{"formula": "Al₃Sn on an amorphous SiO₂ substrate", "xc": "DFT-r2SCAN", "remark": "a learned potential made the glass", "effective work function [eV]": 4.113, "work function of the parted electrode [eV]": 4.234, "unrelaxed work of separation [J/m²]": 0.441}